Calculations on kesterite-type Cu₂ZnGeTe₄ with B3LYP yield a calculated gap between filled and empty levels of 0.892 eV.
With HISS+SOC, we obtain for a neutral S-on-Sn antisite (site 5 of 8) in Sn8Ge2S9Se (P1) (40-atom cell) (remark: doubtful: the k-points may have missed a band edge, or a crossing of bands) a calculated gap between filled and empty levels of 0.063 eV.
Calculations on a neutral Sn-on-Zn antisite (site 1 of 2) in Zn2SnSiN4 (I-4) (40-atom cell) with CAM-B3LYP yield a calculated gap between filled and empty levels of 2.986 eV.
Calculations on neutral Vac_Al in MnAlSi (Pnma, No. 62) (24-site supercell) with PBEsol (remark: doubtful: the cell isn't fully relaxed) yield a calculated gap between filled and empty levels of 0.000 eV.
With LDA, we obtain for neutral Vac_As in InGa₃AsSb₃ (Pmm2, No. 25) (32-site supercell) a calculated gap between filled and empty levels of 0.000 eV.
With HLE17, we obtain for S_P (site 2 of 2) in CsP₂H₃O₆ (P1̄, No. 2) (on 1 of 4 sublattice sites) a calculated gap between filled and empty levels of 2.244 eV.
Calculations on Sr_Y in CaY₂O₄ (Cmcm, No. 63) (on 1 of 8 sublattice sites) with DSH yield a calculated gap between filled and empty levels of 3.112 eV, a net spin moment of the cell of 1 μB and a largest spin moment on one atom of 0.776 μB.
Calculations on C substituting for N (site 2 of 2) in Ga7N2P3As2 (P1) (1 in 4) with optPBE-vdW yield a calculated gap between filled and empty levels of 0.000 eV.
Calculations on a neutral Ga-on-As antisite (site 1 of 4) in Ga6AlAs4Sb3 (Cm) (42-atom cell) with HSE06 (remark: doubtful: the moment doesn't fit the electron count, so bands are partly filled on this k-mesh) yield a calculated gap between filled and empty levels of 0.000 eV, a net spin moment of the cell of 0.541 μB and a largest spin moment on one atom of 0.040 μB.
Calculations on neutral Vac_Sn (site 4 of 6) in Sn₆GeSi₅ (P3m1, No. 156) (36-site supercell) with HSE06 (remark: doubtful: the moment doesn't fit the electron count, so bands are partly filled on this k-mesh) yield a calculated gap between filled and empty levels of 0.000 eV, a net spin moment of the cell of 1.478 μB and a largest spin moment on one atom of 0.108 μB.
With r2SCAN, we obtain for Hg_Zn (site 2 of 3) in CsCdZn₃As₃ (Pmm2, No. 25) (on 1 of 12 sublattice sites) a calculated gap between filled and empty levels of 0.197 eV.
Calculations on In₂CrMnO₆ (P1, No. 1) with PBEsol yield a calculated gap between filled and empty levels of 0.052 eV.